Calculated properties

r²SCAN+rVV10 gives an α-In₂Se₃-type monolayer of GaInSe₃ (Se-Ga-Se-In-Se from the bottom) (the polar form is the one with its fourfold metal below, uniform polarization reversal at fixed lattice, starting with the fourfold metal below and sixfold above, s is the path length over all atoms) (remark: not checked against measurements) a height of the middle anion above the metals' mean at s = 0.33 Å of 0.29 Å, a height of the middle anion above the metals' mean at s = 0.67 Å of 0.27 Å, a height of the middle anion above the metals' mean at s = 1 Å of 0.22 Å, a height of the middle anion above the metals' mean at s = 1.34 Å of 0.16 Å, a height of the middle anion above the metals' mean at s = 1.68 Å of 0.09 Å and a height of the middle anion above the metals' mean at s = 1.97 Å of 0.03 Å.